Relaxed structures from a DFT study of the aqueous equilibrium [La(HSO4)(H2O)7]²⁺ + H2O ⇌ [La(SO4)(H2O)8]⁺ + H⁺; ligand, in any protonation state: sulfate

They can include metastable forms and fragments. Learned potentials proposed many of the starting structures.

A dissolved species (15 H, 1 La, 11 O and 1 S atoms, charge +2, singlet), relaxed in B3LYP-D4 in a continuum of water:
28
pbc="F F F"
La -0.455 -0.195 -0.272
O 1.07 3.227 1.487
S 0.852 2.132 2.432
O -0.127 1.164 1.893
O 2.223 1.327 2.536
O 0.574 2.544 3.787
O 0.785 -0.638 -2.53
O 2.226 0.122 0.141
O 0.372 -1.912 1.518
O -1.233 -2.589 -1.019
O -2.287 0.267 -2.073
O 0.169 2.246 -0.959
O -2.705 -0.341 1.062
H 2.664 0.651 -0.547
H -2.636 -0.512 2.015
H 0.543 2.753 -0.203
H -2.126 0.973 -2.719
H -1.928 -3.005 -0.484
H 1.665 -1.045 -2.491
H 1.089 -1.617 2.102
H 2.691 -0.731 0.148
H -1.528 -2.684 -1.939
H -3.385 -0.953 0.738
H 0.805 2.34 -1.685
H 0.631 -2.797 1.216
H -2.646 -0.476 -2.584
H 0.312 -1.108 -3.234
H 2.385 0.857 1.667

A dissolved species (17 H, 1 La, 12 O and 1 S atoms, charge +2, singlet), relaxed in B3LYP-D4 in a continuum of water:
31
pbc="F F F"
La -0.523 0.046 -0.231
O 1.587 -0.583 1.645
S 3.181 -0.74 1.29
O 3.831 -1.202 2.496
O 3.109 -1.722 0.213
O 3.596 0.588 0.85
O -0.743 1.442 -2.453
O -2.85 1.238 -0.009
O 1.332 2.006 -0.223
O 1.509 -0.542 -1.845
O -2.127 -1.274 -1.818
O -1.901 -1.317 1.538
O -0.538 1.365 2.083
O 0.179 -2.534 -0.098
H 1.425 0.115 2.31
H -1.609 1.845 -2.623
H -0.108 2.175 -2.494
H -2.849 2.091 0.455
H -3.365 1.387 -0.818
H 2.179 1.644 0.113
H 1.133 2.758 0.355
H 2.218 -0.992 -1.343
H 1.929 0.231 -2.252
H -2.911 -1.674 -1.409
H -2.459 -0.798 -2.596
H -2.86 -1.181 1.576
H -1.775 -2.274 1.437
H -0.45 2.331 2.072
H -1.27 1.177 2.692
H -0.013 -3.014 -0.918
H 1.146 -2.593 0.01

A dissolved species (13 H, 1 La, 10 O and 1 S atoms, charge +2, singlet), relaxed in B3LYP-D4 in a continuum of water:
25
pbc="F F F"
La 0.193 0.477 0.472
O 0.068 1.124 -1.975
S -0.37 0.523 -3.256
O 0.599 -0.721 -3.481
O -1.728 -0.004 -3.14
O -0.143 1.372 -4.399
O -2.14 -0.312 -0.412
O -0.6 -1.357 2.115
O 0.781 -1.721 -0.992
O 2.469 -0.427 1.328
O -1.559 1.833 1.807
O 1.424 2.53 1.493
H 2.79 -0.131 2.195
H 1.666 -2.078 -0.803
H -0.135 -2.21 2.113
H -2.47 1.5 1.836
H 2.237 2.406 2.009
H -2.405 -1.208 -0.154
H 2.616 -1.386 1.309
H -2.182 -0.29 -1.394
H -1.355 2.118 2.712
H 0.167 -2.458 -0.833
H -1.545 -1.578 2.114
H 0.922 3.221 1.954
H 0.701 -1.222 -2.62

A dissolved species (15 H, 1 La, 11 O and 1 S atoms, charge +2, singlet), relaxed in B3LYP-D4 in a continuum of water:
28
pbc="F F F"
La 0.366 -0.343 0.318
O 0.323 0.355 -2.162
S -0.132 1.519 -2.95
O -0.011 1.337 -4.377
O 0.456 2.755 -2.435
O -1.703 1.608 -2.694
O -0.267 -2.309 1.927
O 1.578 -2.398 -0.752
O 2.736 -0.469 1.379
O -0.121 0.809 2.613
O -1.513 -1.742 -0.896
O -1.833 1.251 -0.031
O 1.348 2.077 0.103
H -1.88 1.541 -1.711
H -0.813 -2.121 2.706
H -0.62 -3.13 1.551
H 2.277 -2.848 -0.253
H 1.01 -3.104 -1.1
H 2.969 -1.22 1.948
H 3.063 0.319 1.842
H -1.054 0.957 2.838
H 0.274 0.414 3.406
H -1.908 -1.323 -1.677
H -2.263 -2.033 -0.353
H -2.656 0.814 0.247
H -1.802 2.086 0.466
H 1.08 2.696 0.799
H 1.097 2.502 -0.749

A dissolved species (17 H, 1 La, 12 O and 1 S atoms, charge +2, singlet), relaxed in B3LYP-D4 in a continuum of water:
31
pbc="F F F"
La -0.064 0.47 0.189
O -0.22 -2.1 0.63
S -0.266 -3.326 -0.188
O -1.332 -3.249 -1.188
O -0.255 -4.545 0.586
O 1.117 -3.351 -0.983
O -1.33 2.733 0.692
O -1.721 -0.542 -1.609
O -0.012 2.001 -1.953
O 1.353 -0.8 -1.785
O 2.255 -0.439 1.105
O -0.045 0.565 2.834
O 1.746 2.383 0.5
O -2.497 0.047 1.203
H -1.712 -1.525 -1.592
H 1.285 -2.446 -1.38
H -2.103 2.611 1.267
H -0.81 3.44 1.106
H -1.503 -0.295 -2.52
H -0.02 1.554 -2.814
H -0.721 2.661 -2.001
H 1.012 -0.635 -2.68
H 2.281 -0.514 -1.804
H 3.051 -0.075 0.686
H 2.336 -1.402 1.015
H 0.817 0.738 3.245
H -0.659 1.189 3.252
H 1.479 3.262 0.188
H 2.076 2.523 1.402
H -3.04 -0.459 0.577
H -2.5 -0.478 2.019

A dissolved species (15 H, 1 La, 11 O and 1 S atoms, charge +2, singlet), relaxed in B3LYP-D4 in a continuum of water:
28
pbc="F F F"
La 0.364 0.032 0.4
O -1.431 -1.586 -0.51
S -2.105 -1.849 -1.797
O -3.133 -2.858 -1.719
O -1.126 -2.053 -2.865
O -2.893 -0.505 -2.137
O 1.893 1.988 -0.401
O 0.971 1.293 2.614
O 0.081 -1.858 2.186
O -1.051 1.35 -1.484
O -1.885 0.788 1.515
O 2.792 -0.903 0.756
O 1.187 -0.866 -1.918
H 1.58 -0.21 -2.514
H 3.295 -0.616 1.534
H 1.488 2.866 -0.487
H -0.52 1.631 -2.249
H 1.903 1.498 2.792
H -0.826 -2.071 2.456
H -2.692 0.636 0.999
H -1.459 2.162 -1.139
H 0.622 0.935 3.446
H -1.953 1.7 1.839
H 3.404 -0.819 0.007
H 0.468 -1.301 -2.429
H 2.725 2.134 0.077
H -2.286 0.276 -1.984
H 0.587 -1.791 3.011

A dissolved species (13 H, 1 La, 10 O and 1 S atoms, charge +2, singlet), relaxed in B3LYP-D4 in a continuum of water:
25
pbc="F F F"
La 0.377 -0.079 0.353
O -1.054 2.187 0.368
S -2.417 1.634 0.501
O -2.268 0.219 0.889
O -3.047 1.638 -0.958
O -3.331 2.411 1.293
O -1.051 0.101 -1.945
O -0.63 -2.473 0.058
O 2.461 0.584 1.774
O 2.088 -1.444 -1.023
O 0.009 -0.82 2.821
O 1.69 1.69 -1.039
H -2.448 1.097 -1.545
H -1.33 -0.767 -2.283
H -0.541 0.508 -2.665
H -0.719 -2.779 -0.859
H -1.509 -2.595 0.453
H 2.749 0.002 2.495
H 3.271 0.837 1.303
H 2.666 -0.97 -1.643
H 1.794 -2.239 -1.496
H 0.721 -1.3 3.274
H -0.804 -1.313 3.02
H 1.188 2.48 -1.298
H 2.137 1.391 -1.847

A dissolved species (15 H, 1 La, 11 O and 1 S atoms, charge +2, singlet), relaxed in B3LYP-D4 in a continuum of water:
28
pbc="F F F"
La 0.37 0.04 0.393
O -1.433 -1.564 -0.54
S -2.102 -1.808 -1.833
O -3.136 -2.813 -1.773
O -1.121 -2.001 -2.901
O -2.883 -0.455 -2.159
O 1.916 2.015 -0.337
O 0.975 1.248 2.635
O 0.074 -1.897 2.125
O -1.046 1.389 -1.46
O -1.878 0.74 1.543
O 2.782 -0.936 0.736
O 1.183 -0.814 -1.944
H 1.569 -0.146 -2.533
H 3.269 -0.709 1.545
H 1.519 2.898 -0.397
H -0.509 1.691 -2.212
H 0.618 0.865 3.452
H 0.523 -1.825 2.982
H -2.687 0.573 1.034
H -1.459 2.191 -1.098
H 1.911 1.425 2.82
H -1.965 1.648 1.875
H 3.414 -0.808 0.01
H 0.464 -1.247 -2.459
H 2.746 2.138 0.151
H -2.276 0.321 -1.989
H -0.838 -2.158 2.333

A dissolved species with 12 outer waters (41 H, 1 La, 24 O and 1 S atoms, charge +2, singlet), relaxed in B3LYP-D4 in a continuum of water:
67
pbc="F F F"
La 0.014 -0.46 0.06
O 0.055 -3.084 -0.383
S 0.19 -3.954 -1.559
O -0.811 -3.608 -2.58
O 0.247 -5.363 -1.25
O 1.613 -3.614 -2.182
O -1.813 1.434 0.519
O -2.065 -1.341 -1.566
O -0.64 0.821 -2.222
O 1.752 -1.059 -1.998
O 2.359 -1.501 0.925
O 0.441 0.298 2.556
O 1.461 1.75 -0.02
O -1.815 -1.525 1.595
H -1.75 -2.139 -2.042
H 1.753 -2.596 -2.168
H -2.672 0.998 0.635
H -1.732 2.059 1.287
H -1.876 -0.58 -2.152
H -0.13 0.7 -3.053
H -1.017 1.725 -2.218
H 1.531 -0.655 -2.877
H 2.592 -0.644 -1.696
H 3.022 -0.893 0.529
H 2.642 -2.402 0.626
H 1.112 -0.249 3.034
H 0.751 1.232 2.624
H 1.288 2.438 -0.715
H 1.43 2.24 0.833
H -2.702 -1.601 1.173
H -1.967 -1.074 2.459
O 0.956 3.709 -1.832
H -0.024 3.745 -1.764
H 1.268 4.565 -1.501
O -3.07 2.27 4.579
H -2.869 2.589 5.473
H -4.033 2.361 4.489
O 3.287 -3.954 0.138
H 2.963 -4.016 -0.78
H 4.254 -3.947 0.065
O -0.446 -2.336 -5.042
H -0.527 -2.84 -4.203
H 0.022 -2.929 -5.649
O 2.285 -1.405 3.629
H 3.079 -1.002 4.011
H 2.488 -1.527 2.668
O 3.691 0.322 -0.628
H 3.032 1.023 -0.4
H 4.55 0.755 -0.734
O 1.062 2.942 2.424
H 0.123 3.229 2.541
H 1.596 3.437 3.062
O -1.744 3.261 -1.546
H -2.593 3.591 -1.874
H -1.939 2.703 -0.757
O -1.621 3.281 2.492
H -2.143 2.991 3.28
H -2.013 4.122 2.209
O -4.152 -1.698 0.126
H -4.724 -0.919 0.186
H -3.542 -1.517 -0.628
O 0.839 -0.077 -4.323
H 0.402 -0.887 -4.7
H 1.393 0.302 -5.022
O -1.818 -0.209 4.02
H -0.973 0.099 3.618
H -2.324 0.609 4.204

A dissolved species with 12 outer waters (41 H, 1 La, 24 O and 1 S atoms, charge +2, singlet), relaxed in B3LYP-D4 in a continuum of water:
67
pbc="F F F"
La -0.381 -0.105 0.39
O -0.455 -2.782 0.819
S -0.549 -3.973 -0.049
O -1.743 -3.893 -0.9
O -0.414 -5.222 0.661
O 0.712 -3.895 -1.003
O -1.891 1.986 0.883
O -2.235 -1.134 -1.196
O -0.497 1.374 -1.741
O 0.925 -1.429 -1.628
O 2.075 -0.933 1.146
O -0.153 0.204 2.983
O 1.297 1.966 0.685
O -2.612 -0.722 1.713
H -2.249 -2.106 -1.079
H 0.826 -2.927 -1.347
H -2.098 2.009 1.845
H -1.423 2.834 0.714
H -2.302 -1.02 -2.169
H -0.288 0.915 -2.584
H -0.263 2.317 -1.876
H 0.613 -1.117 -2.515
H 1.874 -1.149 -1.568
H 2.666 -0.717 0.388
H 2.216 -1.902 1.274
H 0.724 0.565 3.224
H -0.818 0.845 3.328
H 0.817 2.825 0.748
H 1.811 1.864 1.516
H -3.241 -1.116 1.089
H -2.411 -1.434 2.367
O -2.054 2.074 3.636
H -1.688 2.962 3.877
H -2.814 1.922 4.217
O 2.514 1.003 2.971
H 2.597 0.182 2.428
H 3.322 1.081 3.499
O -1.731 -2.788 3.311
H -1.172 -2.445 4.025
H -1.121 -2.926 2.557
O -2.415 -1.37 -3.973
H -2.314 -2.358 -3.96
H -3.176 -1.172 -4.539
O -1.979 -4.026 -3.674
H -1.827 -4.062 -2.705
H -1.139 -4.304 -4.07
O 2.663 -3.619 1.244
H 2.292 -3.911 0.392
H 3.62 -3.745 1.156
O 0.008 -0.268 -3.881
H -0.88 -0.647 -4.106
H 0.497 -0.163 -4.71
O -0.937 4.513 4.165
H 0.018 4.495 3.993
H -1.276 5.205 3.575
O 0.117 4.068 -2.228
H -0.467 4.515 -2.862
H 1.019 4.253 -2.537
O 3.406 -0.456 -1.209
H 3.347 0.511 -1.431
H 4.264 -0.776 -1.525
O -0.272 4.184 0.46
H -0.146 4.343 -0.505
H -0.256 5.048 0.897
O 2.879 2.16 -1.552
H 2.299 2.149 -0.751
H 2.265 2.241 -2.298

A dissolved species with 12 outer waters (39 H, 1 La, 23 O and 1 S atoms, charge +2, singlet), relaxed in B3LYP-D4 in a continuum of water:
64
pbc="F F F"
La 0.132 -0.51 -0.716
O -0.408 -0.488 -3.291
S -1.122 0.445 -4.182
O -1.295 -0.053 -5.527
O -0.557 1.79 -4.093
O -2.608 0.527 -3.598
O -0.747 -1.349 1.635
O 1.466 -2.631 -1.472
O 2.567 -0.284 0.174
O 0 1.411 1.188
O -1.67 -2.306 -1.222
O -2.185 0.811 -1.046
O 1.136 1.578 -1.872
H -2.564 0.678 -2.594
H -1.661 -0.985 1.655
H -0.846 -2.324 1.767
H 1.518 -3.264 -0.71
H 1.005 -3.113 -2.176
H 2.792 -0.947 0.868
H 2.69 0.603 0.583
H -0.346 1.087 2.034
H 0.926 1.726 1.37
H -2.23 -2.273 -2.033
H -2.265 -2.655 -0.521
H -2.746 0.384 -0.351
H -2.061 1.754 -0.775
H 1.273 2.436 -1.399
H 0.639 1.804 -2.685
O 2.885 -2.196 2.138
H 2.297 -1.731 2.791
H 3.723 -2.365 2.595
O -0.918 -4.057 1.933
H -0.844 -4.356 2.852
H -0.031 -4.22 1.523
O 1.082 -0.828 3.622
H 0.365 -0.927 2.95
H 1.329 0.109 3.586
O -1.402 3.291 -0.132
H -2.023 3.818 0.393
H -0.929 2.707 0.512
O 1.558 -4.141 0.794
H 2.096 -3.515 1.346
H 2.055 -4.973 0.773
O 2.257 5.929 -2.284
H 2.098 6.841 -1.992
H 1.854 5.884 -3.166
O -3.352 -0.518 1.06
H -4.034 -0.14 1.634
H -3.57 -1.472 0.965
O -3.311 -3.276 0.789
H -3.928 -3.977 0.534
H -2.564 -3.715 1.253
O 2.53 2.265 1.231
H 2.299 3.009 0.631
H 3.011 2.643 2.005
O -3.342 -2.241 -3.423
H -4.251 -2.466 -3.173
H -3.356 -1.28 -3.591
O 3.89 3.293 3.389
H 3.519 3.039 4.249
H 4.811 2.989 3.423
O 1.353 3.971 -0.584
H 0.386 4.049 -0.454
H 1.625 4.705 -1.185

A dissolved species with 12 outer waters (39 H, 1 La, 23 O and 1 S atoms, charge +2, singlet), relaxed in B3LYP-D4 in a continuum of water:
64
pbc="F F F"
La 0.603 0.38 -0.342
O 0.331 1.253 -2.788
S -0.152 2.51 -3.389
O -0.242 2.453 -4.838
O 0.598 3.661 -2.892
O -1.648 2.668 -2.902
O 0.467 -1.907 1.025
O 1.686 -1.384 -1.905
O 3.09 0.156 0.388
O 0.392 1.118 2.159
O -1.634 -0.84 -1.099
O -1.429 2.15 -0.384
O 1.76 2.708 -0.542
H -1.675 2.497 -1.893
H -0.012 -1.895 1.887
H 0.02 -2.6 0.487
H 2.288 -2.004 -1.467
H 1.07 -1.945 -2.453
H 3.227 -0.611 1.003
H 3.461 0.932 0.834
H -0.54 1.019 2.474
H 0.933 0.59 2.798
H -1.881 -0.81 -2.056
H -2.38 -0.451 -0.588
H -2.219 1.674 -0.024
H -1.361 3.016 0.108
H 1.646 3.232 0.282
H 1.413 3.248 -1.282
O 1.168 3.709 1.95
H 0.925 2.782 2.196
H 1.73 4.053 2.66
O -1.182 4.514 0.85
H -1.867 4.683 1.515
H -0.35 4.369 1.361
O 1.745 -0.502 3.907
H 2.245 -0.193 4.677
H 2.361 -1.058 3.367
O -1.896 0.493 -5.891
H -1.324 1.23 -5.58
H -2.733 0.913 -6.14
O 3.011 -1.973 2.019
H 2.143 -2.204 1.614
H 3.567 -2.788 2.026
O -0.052 -2.915 -3.287
H -0.774 -2.3 -3.555
H -0.409 -3.348 -2.483
O -1.029 -3.452 -0.699
H -1.447 -2.563 -0.82
H -1.73 -4.041 -0.381
O -2.142 0.439 3.012
H -2.545 0.851 3.791
H -1.759 -0.42 3.321
O -3.338 0.501 0.586
H -4.295 0.649 0.601
H -3.04 0.429 1.528
O 4.646 -4.182 2.085
H 4.286 -4.923 2.599
H 4.832 -4.562 1.211
O -2.168 -1.15 -3.749
H -2.989 -1.643 -3.893
H -2.092 -0.53 -4.522
O -0.654 -1.752 3.551
H 0.187 -1.38 3.911
H -0.844 -2.552 4.063
